HSE06-D3(BJ)//r²SCAN+rVV10 run on amorphous Al2O3 with 7.2 OH per nm², reaction [C6H5N]H* + Hf(NMe2)4 → [C6H5N]Hf(NMe2)3* + HNMe2 (Hf(NMe2)4 = tetrakis(dimethylamido)hafnium) at a full inhibitor layer of aniline (bound by aniline + OH* → C6H6N* + H2O; 4.5 per nm²), less one molecule per cell,, 1.11 nm² cell (remark: not checked against measurements; one patch of a glass that a learned potential made; the slab has a lower form) finished: ΔE_TS (vs. separated reactants) = 1.09 eV, activation barrier relative to the adsorbed state = 1.93 eV, reaction energy before product desorption, relative to the separated reactants = 0.70 eV, energy of the separated products relative to the separated reactants = 0.44 eV
r²SCAN+rVV10 run on amorphous SiO2 with 4.1 OH per nm², reaction O-[C5H13O2Si]* + Ru(EtCp)2 → O-Ru(EtCp)* + [C5H13O2Si]EtCp (Ru(EtCp)2 = bis(ethylcyclopentadienyl)ruthenium) at a full inhibitor layer of trimethoxy(propyl)silane (bound by Si(nPr)(OMe)3 + H* → SiC5H13O2* + CH4O; 2.8 per nm²), 1.45 nm² cell (remark: not checked against measurements; from a constrained structure, not a true saddle; one patch of a glass that a learned potential made; the slab has a lower form) finished: ΔE_TS (vs. separated reactants) = 5.04 eV, activation barrier relative to the adsorbed state = 5.70 eV